DFT results

r2SCAN, quasi-harmonic to first order run on LiMn2Te3 in Imm2 finished: average linear CTE at 300 K (r2SCAN) = 6.8 10⁻⁶/K, linear thermal expansivity α averaged from 300 K to 1000 K using the r2SCAN meta-GGA = 8.0 10⁻⁶/K, mode-averaged Grüneisen parameter at 300 K calculated with the r²SCAN functional = 0.47, isochoric temperature derivative of pressure at 300 K from r2SCAN = 0.60 MPa/K
r2SCAN run on MgZrSb2O8 in #71 finished: net magnetization = 0.00 μB/atom
r2SCAN run on Hf2AlN MAX phase in P63/mmc finished: volume per atom = 15.6 Å³ per atom
r2SCAN run on Cu2SCl(101) in #122 finished: surface energy σ = 0.33 J m⁻²
r2SCAN run on Zr3Cu5ZnIn in R3m finished: net magnetization = 0.00 μB/atom
r2SCAN+U run on W3SbO12(NO2) in #166 finished: net magnetization = 0.00 μB/atom
r2SCAN run on NaPd3Ge2 in #191 finished: D_calc = 7.57 g/cm3, energy relative to competing phases = 53 meV atom⁻¹, energy of cohesion = 3.97 eV/atom, Fermi-level density of states = 0.54 per eV per atom
r2SCAN+rVV10 run on InSn7As2 in #1 finished: computed VBM–CBM gap = 0.00 eV
r2SCAN+rVV10 run on RaPo in Fm-3m finished: D_calc = 7.28 g/cm3, energy relative to competing phases = -265 meV atom⁻¹, energy of cohesion = 3.81 eV/atom
r2SCAN, harmonic run on Ca3MgPd2Ag in #63 finished: minimum optical phonon frequency at q = 0 (r2SCAN, imaginary given as negative) = 42 1/cm, highest optical phonon frequency at the Gamma point calculated with r2SCAN without LO/TO splitting = 283 1/cm, r2SCAN frequency of the softest cell-doubling mode (imaginary shown as negative) = 25 1/cm, softest unstable phonon frequency calculated with the r2SCAN functional (negative, or 0 if there is none) = 0 1/cm, highest lattice vibrational frequency from the r2SCAN meta-GGA = 293 1/cm, ⟨ωph⟩ (r2SCAN) = 133 1/cm
r2SCANh run on CdGa18P18S in #1 finished: formation energy from the elements = -0.53 eV/atom
r2SCAN run on ScZr3C4 in Pm-3m, spin-orbit: if heavy finished: phonon-limited resistivity at 300 K along the most conductive direction (r2SCAN, with any spin-orbit correction) = 8.52 uOhm cm, resistivity anisotropy ρ_max/ρ_min (r2SCAN, with any spin-orbit correction) = 1.00, phonon-limited resistivity at 77 K from the Ziman formula (r2SCAN, including any spin-orbit correction) = 0.37 uOhm cm, relative temperature coefficient of the electron-phonon resistivity, d(ln ρ)/dT, at 300 K = 0.511 % per K, electron transport relaxation time τtr at 300 K (Drude model, r2SCAN, incl. any SOC correction) = 22.7 fs, r²SCAN intraband plasma frequency with spin-orbit coupling correction, if any = 5.03 eV
r2SCAN+rVV10 run on NOF in #62 finished: volume per atom = 13.0 Å³ per atom
PBEsol run on Sc3TiPt4 in #229 finished: volume per atom = 16.8 Å³ per atom
r2SCAN, from the optical spectrum run on Cs5RbO in #71 finished: ħω_p (Drude) = 1.65 eV
r2SCAN+rVV10 run on orthorhombic LiInSe2 finished: net magnetization = 0.00 μB/atom
r2SCAN run on Li2BaMg4 in #139 finished: modulus of rigidity = 11 GPa, elastic modulus (E) = 29 GPa
r2SCAN run on SrOsO3 in Pnma finished: volume per atom = 12.3 Å³ per atom
PBEsol run on TiV11Ga3Si in Cm, (010) surface finished: surface energy σ = 2.53 J m⁻²
a constant relaxation time in r2SCAN with spin-orbit coupling run on RhPTe in #198, temperature: 600, doping: 21 finished: thermopower at 600 K for electron doping of 10²¹ cm⁻³ within the constant scattering time approximation = -185 μV K⁻¹, Seebeck coefficient at 600 K and a hole concentration of 10²¹ cm⁻³ in the constant relaxation time approximation = 91 μV K⁻¹
r2SCAN+rVV10 run on Pd2Hg in P-3m1, (10-11) surface finished: surface energy σ = 1.28 J m⁻²
r2SCAN run on ZnV4S8 in #216 finished: formation energy from the elements = -1.14 eV/atom
r2SCAN run on RbHgAuSnTe4 in #5 finished: net magnetization = 0.00 μB/atom
HSE06 run on Sn2TeSe in P21 finished: computed smallest valence-to-conduction band separation at the same k-point = 1.05 eV
r2SCAN run on InO in #139 finished: volume per atom = 18.2 Å³ per atom
r2SCAN run on WZ AlAs, temperature: 300 finished: κph ∥ c (300 K, BTE, r2SCAN) = 84.50 W/m-K [measured: AlAs (F-43m): thermal conductivity 84 W/(m K) (bulk, approximate value)]
r2SCAN run on K3BaYZrSb4 in #1 finished: volume per atom = 41.6 Å³ per atom
r2SCAN run on YTiRuO6 in Pmn21 finished: net magnetization = 0.00 μB/atom
r2SCAN run on ilmenite-type CaSnO3(01-12) finished: surface energy σ = 1.14 J m⁻²
Boltzmann equation in the hybrid HSE06 run on Cu6TiGeTa6O22 in #148, temperature: 300 finished: direction-averaged lattice thermal conductivity κ_lat at 300 K from the HSE06 phonon BTE = 1.46 W/m-K, κL along the lowest-κ direction at 300 K (HSE06, BTE) = 1.43 W/m-K, highest-to-lowest directional ratio of lattice thermal conductivity κl at 300 K obtained by solving the BTE with HSE06 = 1.08, HSE06 average phonon linewidth-to-frequency ratio at 300 K = 6.7 %, HSE06 coherence fraction κC/(κP + κC) at 300 K = 51 %
r2SCAN run on Sm6MoO12 in R-3 (remark: 4f moments left out) finished: net magnetization = 0.00 μB/atom
HSE06 run on As2O5 in C2/c finished: computed VBM–CBM gap = 3.94 eV